We ran hybrid DFT (HSE06) on the Br adatom defect in free-standing monolayer MoSe2 (2H phase) (remark: such sites, shapes and spins missed their lab check) and found that its height of the Br atom above the sheet's outer atomic plane (charge 0) is 2.68 Å, its Bader charge of the Br atom (charge 0) is -0.30 e, its net spin moment (charge -1) is 0.0 μB, its distance from the Br atom to its nearest neighbour, Se (charge -1) is 3.25 Å, its height of the Br atom above the sheet's outer atomic plane (charge -1) is 2.66 Å and its Bader charge of the Br atom (charge -1) is -0.69 e.